First-principles data

With r²SCAN on HSE06 geometries, we obtain for the oxygen-hafnium pair (O$_{\mathrm{i}}$–Hf$_{\mathrm{In}}$) in bixbyite In$_2$O$_3$ (charge 0, spin 1/2, on the In site with 6 O at a mean 2.19 Å, about C1 symmetry, nucleus: In with 6 O at 2.12 to 2.27 Å, 2.58 Å from the atom with the most spin) (remark: this charge is never the stable one; the isotropic part lacks core polarization) a ¹¹⁵In isotropic hyperfine constant of -82.7 MHz and a ¹¹⁵In dipolar hyperfine coupling T (A∥ = A$_{iso}$ + 2T) of 2.56 MHz.
Calculations on indium on the phosphorus site in ZB InP (charge +3, spin 1/2, about Cs symmetry, nucleus: In with 4 P at 2.54 to 2.58 Å, 6.51 Å from the atom with the most spin, mean of 2 alike) with PBEsol on HSE06 geometries (remark: this charge is never the stable one; the isotropic part lacks core polarization) yield a ¹¹⁵In isotropic hyperfine constant of 24.1 MHz and a ¹¹⁵In dipolar hyperfine coupling T (A∥ = A$_{iso}$ + 2T) of 2.57 MHz.
With HSE, we obtain for the tungsten-magnesium pair (W$_{\mathrm{In}}$–Mg$_{\mathrm{Zn}}$) in ZnGaInO$_4$ (P2/m) (Ga and Zn ordered in rows, charge +2, spin 1/2, on the In site with 6 O at a mean 2.19 Å, about C1 symmetry, nucleus: In with 6 O at 2.13 to 2.29 Å, 3.35 Å from the atom with the most spin, mean of 2 alike) (remark: sensitive to the k-mesh; the isotropic part lacks core polarization) a ¹¹⁵In isotropic hyperfine constant of 369 MHz and a ¹¹⁵In dipolar hyperfine coupling T (A∥ = A$_{iso}$ + 2T) of 5.48 MHz.